Computed values

## Pb5SnS3Se3 in Pmm2, N substituting for S (site 1 of 3), 1 in 12
HSE06 results
theoretical maximum gap around the Fermi energy: 0.319 eV
theoretical HOMO-LUMO energy gap ΔEHL: 0.000 eV

## Sr2Ta2O7 (strontium pyrotantalate) in Cmcm, substitutional Y impurity at the Sr site (12-fold site), 1 in 8
rev-vdW-DF2 results
remark: doubtful: it includes the strain energy of another functional's geometry
substitution energy E_sub: 0.84 eV